First-principles data

Q: What does transition-state theory on r2SCAN+rVV10 give for the etch step (*N)2(*NH)SiF + HF(g) + NH3(g) → (*N)2SiF2···*NH2 + NH3(g) (HF adding across the Si-N back bond (to *NH), with NH3 as the proton's relay) on β-phase Si$_{3}$N$_{4}$(0001) with mixed surface termination, 6.0 NH$_{2}$ plus 6.0 NH per nm² (1.50 nm² slab cell) (remark: this method missed its lab check on barriers)?
A: The log10 of the surface reaction rate constant in s⁻¹ at 25 °C, from the adsorbed state is -14.5, the log10 of the surface reaction rate constant in s⁻¹ at 250 °C, from the adsorbed state is -3.2 and the log10 of the surface reaction rate constant in s⁻¹ at 600 °C, from the adsorbed state is 2.7.

Task: estimate the transition-state theory on rev-vdW-DF2//r2SCAN+rVV10 result for the reaction O-H* + O-Ti(OEt)3* → (O)2Ti(OEt)2* + EtOH (later ligand exchange; following O-H* + Ti(OEt)4 → O-Ti(OEt)3* + EtOH; the grafted Ti is bonded to one O of the surface) on a-SiO$_{2}$ surface with an areal OH density of 4.1 × 10¹⁴ cm⁻² (A$_{cell}$ = 1.45 nm²) (remark: r2SCAN+rVV10 missed its lab check on barriers; may be largely strain; one patch of a glass that a learned potential made; the products lie above the transition state).
Answer: log₁₀(k/s⁻¹) for barrier crossing at 100 °C 4.0, log₁₀(k/s⁻¹) for barrier crossing at 200 °C 5.7, log₁₀(k/s⁻¹) for barrier crossing at 300 °C 6.8 and log₁₀(k/s⁻¹) for barrier crossing at 400 °C 7.6

Task: estimate the transition-state theory on rev-vdW-DF2//r2SCAN+rVV10 result for the ligand transfer F* + AlF(CH3)2 → CH3* + AlF2(CH3), which hands CH3 to a top Zn atom (originally bonded to 4 F and 1 O) on fluorine-passivated wurtzite ZnO(10$\bar{1}$0) with 11.9 fluorine atoms per nm² (1.34 nm² slab cell) (remark: r2SCAN+rVV10 missed its lab check on barriers; a higher saddle may lie on the way; the products lie above the transition state; the surface is metastable, as it has a lower form).
Answer: log10 of the surface reaction rate constant in s⁻¹ at 150 °C, from the adsorbed state 5.4, log10 of the surface reaction rate constant in s⁻¹ at 250 °C, from the adsorbed state 6.7 and log10 of the surface reaction rate constant in s⁻¹ at 350 °C, from the adsorbed state 7.6

Task: estimate the transition-state theory on HSE06-D3(BJ)//r2SCAN+rVV10 result for the reaction O-H* + Mg(EtCp)2 → O-Mg(EtCp)* + EtCpH (first ligand exchange) on hydroxylated α-Al$_{2}$O$_{3}$(0001), with 15.3 bridging OH per nm² (A$_{cell}$ = 1.37 nm²) (remark: r2SCAN+rVV10 missed its lab check on barriers).
Answer: base-10 logarithm of the forward reaction rate constant (s⁻¹) from the adsorbed complex at 100 °C 1.5, base-10 logarithm of the forward reaction rate constant (s⁻¹) from the adsorbed complex at 200 °C 4.0, base-10 logarithm of the forward reaction rate constant (s⁻¹) from the adsorbed complex at 300 °C 5.6 and base-10 logarithm of the forward reaction rate constant (s⁻¹) from the adsorbed complex at 400 °C 6.7